Computed values

OFR2 predicts that NiPt3Al8 in Pm-3m, no. 221 has a ΔH_f of -0.81 eV/atom.
PBEsol+D3 predicts that Mg2Si2P3Sb in C2, no. 5 (remark: doubtful: it includes the strain energy of another functional's geometry) has a ΔH_f of -0.32 eV/atom.
rSCAN gives BaCaZr2O6 in Imm2 (remark: doubtful: it includes the strain energy of another functional's geometry) a ΔH_f of -3.61 eV/atom.
r2SCAN+D3(BJ) gives CaSnO2 in Pmmn (remark: doubtful: it includes the strain energy of another functional's geometry) a ΔH_f of -2.25 eV/atom.
LAK predicts that W3Te2S4 in P1, no. 1 (remark: doubtful: it includes the strain energy of another functional's geometry) has a ΔH_f of -0.56 eV/atom.
HSE06+D3(BJ) gives BaSrTeBr2 in P2/m, no. 10 a ΔH_f of -2.35 eV/atom.
HSE06 predicts that Ba2CuAu in P63/mmc, no. 194 has a ΔH_f of -0.39 eV/atom.
r²SCAN gives YPtAs in P-6m2, no. 187 a ΔH_f of -1.38 eV/atom.
optB88-vdW predicts that Ba2Mg2SeS3 in Pmm2, no. 25 has a ΔH_f of -2.11 eV/atom.
PET-OMat-S (machine-learned potential) predicts that TiMoN2 in Pmmn, no. 59 has a ΔH_f of -1.06 eV/atom.
TPSS predicts that KIrS2 in P63/mmc (remark: doubtful: it includes the strain energy of another functional's geometry) has a ΔH_f of -0.67 eV/atom.
r²SCAN predicts that ordered Na0.75Li1.25S in Pm, no. 6 has a ΔH_f of -1.36 eV/atom.
GGA-PBEsol gives ZrPdCuSn in F-43m, no. 216 a ΔH_f of -0.53 eV/atom.
r²SCAN gives Ni3Sb in P63/mmc, no. 194 a ΔH_f of -0.08 eV/atom. Measurements on Ni3Sb (δ, Pmmn) find a formation enthalpy of -75.3 kJ/mol.
r2SCAN+SOC predicts that MoTi3N4 in Pmmm, no. 47 has a ΔH_f of -1.52 eV/atom.
SevenNet-l3i5 (machine-learned potential) gives Ni4Zn3Al in I4/mmm a ΔH_f of -0.37 eV/atom.